crystal; symmetry; system; theory; remark; result
IrO4Ta; C2/m, no. 12; -; MS0; -; electron band mass 0.57 m0
MgPt2Y; Fm-3m, no. 225; (110)-oriented surface, 4.7 Å thick film; r²SCAN+SOC; -; near-Fermi-level density of states (DOS, window half-width ≈ 0.2 eV) 0.447 states/eV per atom
Ru5Co; R32; neutral Co vacancy, 24-atom cell; r²SCAN; -; near-Fermi-level density of states (DOS, window half-width ≈ 0.4 eV) 0.982 states/eV per atom
Bi6S4Se2Te3; Cm, no. 8; -; PBEsol0; doubtful: it includes the strain energy of another functional's geometry; energy relative to the composition-weighted average of Bi2Se2Te and Bi2S2Te in their R-3m forms 0.620 meV atom⁻¹
Fe10Si; -; (100) thin film, ~10 Å thick, outermost Fe replaced by Ru; GGA-PBEsol; -; WF 4.37 eV
potassium hexafluorophosphate; R-3, no. 148; (11-20)-oriented surface, 3.7 Å thick film; r²SCAN+D3(BJ)-ATM; -; electron affinity 1.00 eV
CrMo5P4Zr; Amm2, no. 38; -; AM05; -; "near-Fermi-level density of states (DOS, window half-width ≈ 0.4 eV) 0.699 states/eV per atom; near-EF spin polarization 18.16 %; largest local spin magnetic moment μ_spin 1.595 μB"
AlY2Zn2; P4/mbm, no. 127; (100)-oriented surface, 13.8 Å thick film; WC; -; near-Fermi-level density of states (DOS, window half-width ≈ 0.2 eV) 0.935 states/eV per atom
IrPd4Pt5Si5; C2, no. 5; middle pair; r²SCAN+SOC; doubtful: it includes the strain energy of another functional's geometry; E_int of the pair (< 0 for attraction) 0.117 eV
BeSe2TeZn2; P3m1, no. 156; (11-20)-oriented surface, 4.0 Å thick film; CHGNet 0.3.0 (machine-learned potential); -; specific surface energy 0.23 J m⁻²
CdI2-type hafnium(IV) telluride; -; Ga(Hf) center, 1 in every 9 substituted; r²SCAN+rVV10; -; "unit cell dimension a 3.974 Å; c-axis lattice parameter 6.723 Å; doped-site bond distance d_avg, averaged over the 6 nearest neighbours 2.845 Å; change in average atomic volume -0.561 %"
Al2Ir3Mo; P4/mmm, no. 123; -; r²SCAN; -; atomic volume 13.8 Å³ per atom
MoNi8; I4/mmm, no. 139; -; r²SCAN; -; near-Fermi-level density of states (DOS, window half-width ≈ 0.2 eV) 1.200 states/eV per atom
Mg3Zr; P63/mmc, no. 194; V(Mg)^{0} center, zirconium-rich, 24 atoms/cell; DFT-LDA; doubtful: it includes the strain energy of another functional's geometry; formation energy 2.24 eV
disodium peroxide; P63/mmc, no. 194; (11-20)-oriented surface, 3.7 Å thick film; r²SCAN; -; theoretical bandgap energy 1.73 eV
Al4Cu4InSc4Sn3; Immm, no. 71; -; GGA-PBEsol; -; atomic volume 17.4 Å³ per atom